GGA-PBEsol predicts that InMgCsBr₂Cl₄ in C2 has a polycrystalline shear modulus in the Voigt-Reuss-Hill approximation of 5.87 GPa, an E_Hill of 15.67 GPa, a Voigt-Reuss-Hill Poisson ratio ν_VRH of 0.336, a longitudinal sound speed in the polycrystalline material of 2.727 km/s and an isotropic aggregate VS of 1.357 km/s.

PBEsol+DMFT gives 2H-MoTe2 in P63/mmc a max. long-lived d moment (PM state) of 0.028 Bohr magnetons and a largest unscreened (instantaneous) d-shell local moment of 1.787 Bohr magnetons.

r²SCAN predicts that PbLaSbO₆ in P312 (in the unit cell of LaSnSbO₆) has a nearest-neighbor distance averaged over all atoms of 2.046 Å and a mean distance d_avg of the 6 nearest atoms from the Pb site of 2.142 Å.

r²SCAN gives In₄BiNi in P4/mmm an average DOS within approximately ±0.4 eV of the Fermi level of 0.463 states/eV per atom.

HSE predicts that TiMo2AlC2 in P63/mmc (remark: doubtful: it includes the strain energy of another functional's geometry) has a heat of formation of -0.54 eV atom⁻¹.

HSE gives Pt₂Nb in Immm (uniaxially strained by +3% along [010]) a calculated E_gap of 0.00 eV.

GGA-PBEsol gives SrBaAsI in R3m a cell volume per atom of 37.4 Å^3/atom.

rev-vdW-DF2 predicts that Zn₃RuY₄ in P4/mmm (in the unit cell of Y₄RuCu₃) has an average DOS within approximately ±0.2 eV of the Fermi level of 0.869 states/eV per atom.